Task: estimate the B3LYP-D4/C-PCM result for the third reaction intermediate for H₃PO₄-induced rupture of the Ge-O bond in a Ge(OH)₃-OGe(OH)₃ cluster representing GeO₂, in aqueous solution (1 further explicit water, etchant at 1 mol/L, associative path; at this point: adduct).
Answer: Ge–O(leaving group) distance 2.149 angstrom

Task: estimate the harmonic transition-state theory on optB88-vdW//rev-vdW-DF2 result for the elementary reaction SiCl₄* → SiCl₃* + Cl* on the Si-terminated (111) surface of C54-phase TiSi₂ at a preadsorbed I coverage of 5.9 nm⁻² (1.36 nm² cell) (remark: the same calculation in rev-vdW-DF2 missed its lab check on clean surfaces' barriers; the layer has a lower arrangement that the search missed; the barrier may be too high, as the path starts above the reactants' lowest state; the layer rearranges into a higher form than its reference, and a lower one may exist; DFT didn't follow the whole path; may be too fast, as any rise to the separated fragments isn't counted).
Answer: log10 of the rate constant of the forward reaction in s⁻¹ at 200 °C -7.5, log10 of the rate constant of the forward reaction in s⁻¹ at 300 °C -4.1, log10 of the rate constant of the forward reaction in s⁻¹ at 400 °C -1.6 and log10 of the reactive sticking coefficient at 300 °C, neglecting site blocking by the layer -15.3

Q: What does harmonic transition-state theory on RPBE//rev-vdW-DF2 give for the reaction MoO2(acac)2* → MoO2(acac)* + acac* on Mo(110) precovered with 11.4 Si per nm² (1.75 nm² cell, acac: acetylacetonate) (remark: the barrier may be too high, as the path starts above the reactants' lowest state; DFT didn't follow the whole path; may be too fast, as any rise to the separated fragments isn't counted)?
A: The log10 of the rate constant of the forward reaction in s⁻¹ at 200 °C is -6.7, the log10 of the rate constant of the forward reaction in s⁻¹ at 300 °C is -3.4, the log10 of the rate constant of the forward reaction in s⁻¹ at 400 °C is -1.1 and the log10 of the reactive sticking coefficient at 300 °C is -9.4.

Task: estimate the LAK ΔSCF on r2SCAN geometries result for a Ti atom (bonded to 4 O at 1.82 to 2.06 Å and 1 N at 1.95 Å; bonded to the added O; 1.9 Å into the amorphous Ta2O5 from the electrode's outer plane) at interstitial O (1.8 Å into the amorphous Ta2O5 from the electrode's outer plane) in a stack of TiN(001)/a-Ta₂O₅/TiN(001) stack with 5.2 extra O atoms per nm² (remark: atoms' shifts narrowly missed their lab check; one small model of the interface; includes a wider rearrangement of the stack; atoms move off their sites; a final state screened by an electron from the metal, up to 1 eV under the poorly screened one).
Answer: Ti 2p3/2 core-electron binding energy (CEBE) from the Fermi level, with one-line calibration to experiment 456.53 eV and Ti 2p core-level shift relative to the mean binding energy inside the defect-free electrode 1.61 eV

Q: What does DFT-r2SCAN give for the 13 O atoms (those within 4 Å of the defect) at an O vacancy holding one H (charge -1; as H on metal; the missing O was bonded to 2 In, 1 Ga and 1 Zn; nearest metals Zn at 1.8 Å, Ga at 2.0 Å, In at 2.2 Å, In at 2.6 Å and In at 3.3 Å) in amorphous mixed oxide of indium, gallium and zinc in the atomic proportions 3:2:1 (remark: not checked against measurements; a learned potential made the glass; it may ionize in a larger cell; metals trap two of the electrons, and in HSE06 such forms are almost never as stable as charge +1; includes a lasting rearrangement of the glass; without the cell's charged background, about 0.2 eV higher per unit of positive charge)?
A: The mean initial-state ΔEB(O 1s) relative to the same atoms with no defect is 0.04 eV.

Task: estimate the TASK on r2SCAN geometries result for α-Ga2O3 (R-3c) with W on 6.25% of the Ga sites (2.6×10²¹ cm⁻³) (periodic array of neutral dopants, at the undoped r2SCAN lattice, no spin-orbit coupling) (remark: not checked against measurements; other states lie between the host-like edges).
Answer: computed doped-minus-undoped band gap difference using the host-like band edges 0.242 eV

Task: estimate the PBEsol on HSE06 geometries result for Pd on Hf's site in monoclinic HfO2 (P21/c) (charge -3, spin 1/2, about C1 symmetry, nucleus: Pd with 4 O at 2.09 to 2.26 Å, part of the defect and with the most spin).
Answer: Voronoi spin population of the atom 0.674 electrons

Task: estimate the TASK on r2SCAN geometries result for Hf_Ti-doped cubic SrTiO₃ (Pm-3m) at 3.7% Ti-site occupancy (6.2×10^20 cm^-3) (periodic array of neutral dopants, at the undoped r2SCAN lattice, no spin-orbit coupling) (remark: not checked against measurements; forms that distort the whole host were lower).
Answer: free-carrier-to-dopant ratio n_free/N_dop (carriers in host bands) 0.00

Q: What does r2SCAN ΔSCF on r2SCAN+rVV10 geometries give for a C atom (in a molecule with no bond to the surface; bonded to 3 H and C) of intact adsorbed SiMe3(OEt) on Si(100)-(2×1), with one OH and one H on each dimer, and every OH on the same side of the row (coverage 0.85 per nm²) (remark: not checked against measurements; the surface is metastable, as it has a lower form)?
A: The core-level C 1s binding-energy shift (relative to C bonded to 3 H and C in gaseous SiMe3(OEt)) is -0.26 eV, the initial-state part of the C 1s shift (relative to C bonded to 3 H and C in gaseous SiMe3(OEt)) is 0.93 eV and the final-state (screening) part of the C 1s shift (relative to C bonded to 3 H and C in gaseous SiMe3(OEt)) is -1.19 eV.

Task: estimate the r2SCAN ΔSCF result for the Gaᵢ-Ca(Ga) associate in monoclinic gallium(III) oxide (charge +2, on the Ga site with 4 O at 1.84 to 1.87 Å and the Ga site with 6 O at 1.94 to 2.07 Å, atom: Ga with 4 O at 1.77 to 1.89 Å, part of the defect) (remark: such values missed their lab check, which had only other elements).
Answer: Ga 2p core-level binding energy shift relative to the average over Ga sites in the perfect crystal 1.24 eV, initial-state Ga 2p binding-energy shift with respect to the Ga site average in the pristine crystal 1.40 eV and screening contribution to the Ga 2p binding-energy shift vs. the gallium site average in the pristine crystal -0.16 eV

Task: estimate the r2SCAN+rVV10 result for one N atom on free-standing monolayer h-BN with a four-atom hole (one N and its three neighbours) whose 6 rim atoms each carry one H (remark: r2SCAN+rVV10 missed the one such barrier measured; the atom falls into the opening, which then holds it; a hop in from further out wasn't calculated; leaving the opening costs more; changing places with one of the sheet's atoms may be far easier).
Answer: penetration barrier through the sheet from the landing site 0.00 eV

Task: estimate the LAK ΔSCF on r2SCAN geometries result for an O atom (neighbours Ga at 1.83 Å (which has 4 O), In at 2.06 Å (5 O), In at 2.26 Å (5 O); 3.36 Å from the defect) at an O vacancy with one H 3.7 Å away (charge -1; as H on metal; the missing O was bonded to 1 In and 2 Ga; the metals nearest to the vacant site are In at 1.5 Å, In at 2.0 Å, In at 2.4 Å, In at 3.3 Å and Ga at 3.3 Å) in amorphous indium-gallium oxide (1:1 In:Ga) (remark: not checked against measurements; a learned potential made the glass; it may ionize in a larger cell; metals trap two of the electrons, and in HSE06 such forms are almost never as stable as charge +1; without the cell's charged background, about 0.2 eV higher per unit of positive charge).
Answer: ΔBE(O 1s) relative to the O mean in the defect-free film -0.37 eV

Task: estimate the ωB97X-D3(BJ) result for the gas-phase ligand-exchange reaction SiHF₃ + BH₃ → SiH₂F₂ + BH₂F.
Answer: entropy of reaction at 298 K and 1 bar 18.7 J/(mol K) and ZPE correction to ΔH_rxn 3.6 kJ/mol

Task: estimate the r2SCAN+rVV10 result for restructured clean β-Si₃N₄(0001) after a surface chlorine uptake of 9.3 atoms nm⁻² (1.50 nm² cell) (remark: a rebuilt layer, which a real surface needn't reach).
Answer: number of broken back bonds per cell 11

Q: What does r2SCAN+rVV10 on r2SCAN geometries give for cleavage through a sheet of Ti on Cu sites in the (100) plane of Cu (Fm-3m) (3.92 Ti per nm² or 1 per 4 primitive cells of the plane, neutral cell, cut between atomic planes 1.79 Å apart) (remark: the same calculation in r2SCAN missed its lab check)?
A: The segregation energy per Ti atom from the bulk to the relaxed fracture surface (negative for an embrittler) is 0.02 eV and the relative shift of the relaxed separation work from the pure-crystal value is 0.3 %.

Q: What does ωB97M-V/C-PCM//B3LYP-D4 give for GeH₂(SiH₃)-H + NH₂O⁻ (aqueous Ge-H cleavage, SiGe cluster model) (3 further explicit waters, etchant at 1 mol/L, associative path) (remark: this method missed its lab check; in ωB97M-V/SMD it lies below a neighboring minimum, so is no barrier from that side)?
A: The Gibbs free energy of the first transition state (Ge-O bond formation) relative to the separated reactants at 25 °C is 88.1 kJ/mol.

Task: estimate the CCSD(T)//ωB97X-D3(BJ) result for the gas-phase protolysis ZrCl3F + HF → ZrCl2F2 + HCl (remark: the same calculation in ωB97M-V missed its lab check on transition metals' reaction enthalpies).
Answer: ΔH_rxn at 298 K -19.8 kJ/mol

Task: estimate the PBE0-D3(BJ)//ωB97X-D3(BJ) result for the gas-phase oxidative addition Mo(EtCp)2 + NH3 → MoH(EtCp)2(NH2) (remark: the same calculation in ωB97M-V missed its lab check on transition metals' reaction enthalpies).
Answer: ΔH_rxn at 298 K -43.1 kJ/mol

Q: What does optB88-vdW on rev-vdW-DF2 geometries give for an ordered monolayer of the thiol C4H10S (R-SH → RS* + ½ H2, R = butyl) on clean Nb(110) single-crystal surface (5.21 molecules per nm², 2 per cell) (remark: not checked against measurements)?
A: The grafting energy per molecule from the vapour onto the ungrafted surface (favourable when negative) is -2.89 eV.

Q: What does DFT-PBEsol give for the band of the Si-O stretch of OH bonded to Si (mixed with the bend of OH bonded to Si; motion of the slab's own bonds; 6 modes per cell) at the reacting site before the step O-H* + Mo(NMe2)4 → O-Mo(NMe2)3* + HNMe2 on α-cristobalite SiO2(101) with 4.9 single silanols per nm² (1.6 nm² cell) (remark: such values missed their lab check in r2SCAN+rVV10)?
A: The intensity-weighted harmonic frequency ΣI_iω_i/ΣI_i is 906 cm⁻¹.

Q: What does LAK on r2SCAN geometries give for an O atom (bonded to 2 In and 2 Ga; 2.84 Å from the defect) at an O vacancy with one H 2.9 Å away (charge -1; as H on metal; the missing O was bonded to 3 In; the metals nearest to the vacant site are In at 1.9 Å, In at 1.9 Å, In at 2.0 Å, Zn at 2.9 Å and Ga at 3.5 Å) in a-InGaZnO₄ model prepared by cooling at 3 K/ps (remark: such values missed their lab check; a learned potential made the glass; metals trap two of the electrons, and in HSE06 such forms are almost never as stable as charge +1; includes a lasting rearrangement of the glass)?
A: The electric quadrupole coupling constant C_Q of the O-17 nucleus is -3.70 MHz.

Q: What does DFT-r2SCAN give for the Hᵢ-Hᵢ associate in zinc-blende cadmium telluride (#216) (charge 0, D2d symmetry, local vibrational mode: the 5th highest of 5, a hindered rotation of H2, far from harmonic, degenerate)?
A: The harm. freq. is 169 cm⁻¹.

Q: What does binary-encounter-Bethe (BEB) theory on G0W0 levels//ωB97X-D3(BJ) give for gaseous AlMe2(NiPr2) (name: (diisopropylamido)dimethylaluminium) (remark: this method missed its lab check)?
A: The total electron ionization (EI) cross-section maximum is 30.2 Å².

Q: What does r2SCAN+rVV10 give for the reaction Hf-O + HBr → Hf-Br + H-O of one molecule with one Hf-O bond in non-crystalline Hf₂Si₂O₅N₂ (at one 2.24 Å bond picked for a low product, with the attacked Hf bonded to 6 O, and the leaving O to 1 Si and 2 Hf at angles of 98° and 142° to the bond) (remark: this method missed its lab check on reaction energies; a learned potential made the glass; other bonds change too; the search is unsure in glasses with a metal; the molecule splits at another bond first)?
A: The reaction free energy (25 °C, 1 bar of each gas) is -0.67 eV, the reaction free energy (400 °C, 1 bar of each gas) is -0.04 eV and the reaction free energy (900 °C, 1 bar of each gas) is 0.78 eV.